First-principles data

r2SCAN+rVV10 gives α-cesium tetraiodocadmate (space group P2_1/m) a stiffness coefficient c44 of 4.8 GPa, a stiffness coefficient c55 of 6.2 GPa, a stiffness coefficient c66 of 1.6 GPa, a stiffness coefficient c15 of 4.5 GPa, a stiffness coefficient c25 of -0.6 GPa and a stiffness coefficient c35 of -2.9 GPa.